- NdYGa4Sb2 (space group P4/mmm), 2 + 2 superlattice: PBEsol (remark: doubtful: the cells may be in different spin or electronic states, so their differences needn't come from the stated change) volume 21.4 Å^3/atom
- BaPdRuSi2 (space group I-4m2, No. 119): r2SCAN volume 21.0 Å^3/atom
- Pd3Cu2Sb (space group Cmmm, No. 65): PET-MAD-S 1.6 (machine-learned potential) Voigt–Reuss–Hill shear modulus 43.86 GPa, VRH-averaged elastic modulus E 118.2 GPa, highest zone-center phonon frequency of the computed cell 183.4 1/cm, polycrystalline Poisson's ratio ν (Hill average) 0.347, speed of sound (longitudinal, polycrystalline) 4.212 km s⁻¹, transverse acoustic velocity v_T in polycrystalline form 2.037 km s⁻¹
- CdZn5S6 (space group R3, No. 146): LDA hole effective mass m_h* harmonically averaged over directions 0.415 mₑ
- Mn4FeCoNi2 (space group Pmmm, No. 47), 1 + 1 superlattice: PET-OMat-S (machine-learned potential) volume 10.6 Å^3/atom
- Co2HfSiGe (space group I4mm, No. 107), 1 + 1 superlattice: PBEsol+DMFT computed band gap 0.00 eV
- ordered Si0.5Ge0.5S2 (space group P-3m1, No. 164), 1 + 1 superlattice: RPA@r2SCAN formation energy per atom -0.57 eV/atom
- AgHgAlGaO4 (space group P-6m2, No. 187), 2 + 2 superlattice: r2SCAN formation energy per atom -1.75 eV/atom
- Zr3Sn (space group P63/mmc): LDA N(E) within ~0.4 eV of E_F 1.006 states/eV per atom
- cobalt(II) selenide, two-dimensional (2D) nanosheet: EV93 E_vac − E_F 3.93 eV
- A15 V3Ir: r2SCAN formation energy per atom -0.57 eV/atom
- TaNbPd (space group P4/mbm), 1 + 1 superlattice: r2SCAN R at 589 nm 61.85 %, real part of the complex refractive index at 589 nm 3.140, real part of the complex refractive index at 193 nm 1.327, absorption index k at 193 nm 2.232
- IrSeF (space group P3m1, No. 156): r2SCAN+D3(BJ) formation energy per atom -0.86 eV/atom
- MoCr5 (space group Cmmm, No. 65): r2SCAN (remark: doubtful: a missing or small moment may come from starting with too little spin, or none) formation energy per atom 0.29 eV/atom
- tin(IV) sulfide (space group I-42d, No. 122): MACE-MPA-0 (machine-learned potential) volume 29.7 Å^3/atom
- BeCu2SiSe2S2 (space group Amm2, No. 38), 1 + 1 superlattice: SCAN (remark: doubtful: it includes the strain energy of another functional's geometry) formation energy per atom -0.53 eV/atom